Task: estimate the HSE06 result for V₉Te₈ in P1.
Answer: computed bandgap energy 0.00 eV

Task: estimate the r2SCAN+D3(BJ) result for WNbSe₄ in Cm.
Answer: atomic volume 21.1 Å³ per atom

Q: What does optB88-vdW give for the (010) surface of dimolybdenum carbide (Mo₂C) in Pnnm (5.2 Å thin film)?
A: The workfunction is 3.31 eV.
As measured, Mo2C (phase not stated) has a work function of 4.74 eV.

Task: estimate the r²SCAN result for ordered Mo₀.₅W₀.₅Ru₂Ni₂ in Amm2.
Answer: density of states within about 0.4 eV of the Fermi energy 1.186 states/eV per atom, shear modulus (VRH average) 108.8 GPa, E_VRH 288.6 GPa, MoRu₂Ni₂–WRu₂Ni₂ mixing energy (I4mm endmembers as reference) -0.444 meV atom⁻¹, polycrystalline Poisson's ratio ν (Hill average) 0.326 and polycrystalline longitudinal sound velocity 5.947 km/s

Task: estimate the LDA result for a Hg atom occupying an Al lattice site (Hg_Al) in AlAg₂KF₆ in R3̄ (1-in-4 replacement) (remark: doubtful: it includes the strain energy of another functional's geometry).
Answer: substitution energy 9.44 eV

Q: What does HLE16 give for a Br atom occupying an O lattice site (Br_O) (next to 2 Al and 1 V) in aluminum vanadate (AlVO₄) in Pnc2 (1-in-16 replacement)?
A: The total magnetic moment per cell is 1.001 μB and the largest on-site spin moment is 1.363 μB.

Task: estimate the LDA result for an atomically thin sheet of GeTiSe₃ in R3̄ (1L).
Answer: workfunction 4.93 eV

Q: What does r2SCAN+SOC give for the (001) surface of Bi₂GaIn₈ in Immm (8.1 Å thin film)?
A: The surface energy σ is 0.39 J m⁻².

Q: What does HSE06 give for potassium orthovanadate (K₃VO₄) in I4̄2m?
A: The length of lattice vector a is 5.607 angstrom, the unit cell dimension c is 10.32 angstrom, the crystallographic density Dx is 2.377 g cm⁻³, the mean NN distance is 2.065 angstrom and the minimum interatomic distance is 1.709 angstrom.
Measurements on K3VO4 (I-42m) find a = 5.93, c = 8.11 Å (β, powder, X-ray diffraction).

Task: estimate the MACE-MPA-0 (machine-learned potential) result for Ni₅Fe₂ in C2/c.
Answer: heat of formation -0.05 eV per atom

Q: What does PBEsol give for Ba4Au2S4BrCl in P2/m?
A: The mean NN distance is 2.739 angstrom, the length of lattice vector a is 9.165 angstrom, the b lattice parameter is 5.223 angstrom, the unit cell dimension c is 9.327 angstrom and the conventional-cell β is 118.9 degrees.

Q: What does TPSS give for an atomically thin sheet of antimony phosphide (SbP) in R3m (1L) (remark: doubtful)?
A: The VBM depth below vacuum is 5.30 eV.

Task: estimate the PBEsol result for the (110) surface of sodium tetrafluoroaluminate (NaAlF₄) in Cmcm (3.5 Å thin film).
Answer: VBM depth below vacuum 8.24 eV

Q: What does PBEsol give for a Cu atom occupying a Pt lattice site (Cu_Pt) in Ga₂PtMg₆ in P6̄2m (16.7% Cu substitution)?
A: The density of states within about 0.4 eV of the Fermi energy is 0.352 states/eV per atom.

Task: estimate the HSE06 result for Si substituting for Ge in Ti5Ge3 in P63/mcm (1 in 12).
Answer: density of states within about 0.4 eV of the Fermi energy 0.431 states/eV per atom

Q: What does SG4 give for Pd₄PtLa in Cmmm?
A: The elastic Debye temperature θD is 296.5 K.

Task: estimate the rev-vdW-DF2 result for the (110) surface of MgYCu2 in Fm-3m (11.6 Å film) (remark: doubtful: it includes the strain energy of another functional's geometry).
Answer: surface energy σ 1.23 J m⁻²

Q: What does r²SCAN give for a neutral Sr monovacancy (V_Sr) (next to 3 Pd) in AuPd₅Sr₈ in I4̄ (28-atom supercell, elemental reference states) (remark: doubtful: the cell, or its vacuum, may be too small for this result)?
A: The energy of formation is 1.55 eV.

Task: estimate the PBEsol result for Y₃LaCa₄Te₈ in R3̄m.
Answer: density of states within about 0.4 eV of the Fermi energy 0.427 states/eV per atom

Task: estimate the PET-OMat-S (machine-learned potential) result for ZnPdSr in Pnma.
Answer: bulk modulus B0 51 GPa

Task: estimate the r²SCAN result for the (010) surface of PtZr₂Ge in P2₁/m (3.9 Å thin film).
Answer: density of states within about 0.2 eV of the Fermi energy 0.990 states/eV per atom

Task: estimate the PBEsol result for a neutral Ta monovacancy (V_Ta) in NbTa₂K₃O₉ in Cmmm (30-atom supercell).
Answer: total magnetic moment per cell 5 μB and largest on-site spin moment 0.729 μB

Q: What does PET-OMAD-S (machine-learned potential) give for neutral Al on the Mg site (Al_Mg) (next to 1 Al, 3 Mg and 12 Zn) in AlZn₈Mg₃ in Cm (36-atom supercell, elemental reference states)?
A: The energy of formation is 0.64 eV.

Q: What does OFR2 give for Br substituting for As in B8 AlAs (1 in 24)?
A: The density of states within about 0.4 eV of the Fermi energy is 0.161 states/eV per atom.

Q: What does r2SCAN+SOC give for Au substituting for Ga (site 1 of 2) in monoclinic Ga2S3 in Cc (1 in 24) (remark: doubtful: it includes the strain energy of another functional's geometry)?
A: The substitution energy is 3.54 eV.

Q: What does PBEsol give for a Sn atom occupying an Al lattice site (Sn_Al) (site 1 of 6) in Al₆Cu₃Rh in P3m1 (1-in-18 replacement)?
A: The substitution energy is 0.80 eV.

Q: What does r²SCAN give for a S atom occupying a Cl lattice site (S_Cl) in TlMgCsCl₆ in P312 (1-in-18 replacement)?
A: The total magnetic moment per cell is 1 μB and the largest on-site spin moment is 0.731 μB.

Task: estimate the PBEsol result for the (010) surface of ordered PbS₀.₂Se₀.₄Te₀.₄ in Immm (9.3 Å thin film).
Answer: surface energy σ 0.24 J m⁻²

Task: estimate the DD-r2SCANH result for a Zr atom occupying a Ti lattice site (Zr_Ti) in magnesium hexafluorotitanate (MgTiF₆) in R3̄ (1-in-4 replacement).
Answer: computed maximum bandgap in the neighbourhood of the Fermi energy 10.67 eV and computed electronic gap between occupied and empty levels 10.67 eV

Task: estimate the r²SCAN result for neutral Pd on the Mo site (Pd_Mo) (next to 1 Mo and 11 Pd) in Pd₁₃Mo₃ in Amm2 (32-atom supercell).
Answer: average outward movement of the atoms coordinating the defect site 0.032 angstrom and maximum change in position of a host atom 0.053 angstrom

Q: What does r²SCAN give for FeAl2B2 in P4/mbm?
A: The density of states within about 0.4 eV of the Fermi energy is 0.320 states/eV per atom, the spin polarization around the Fermi energy is 5.84 % and the largest on-site spin moment is 0.468 μB.

Task: estimate the r2SCAN+SOC result for the (110) surface of orthorhombic platinum monogermanide (7.8 Å thin film).
Answer: workfunction 4.81 eV